Calculated properties

Compound	Space group	Functional	Real part of the relative permittivity at 633 nm	Imaginary part of the dielectric function at 633 nm
Ag₃InSr₄	Pmm2, #25	r2SCAN	-7.5	8.9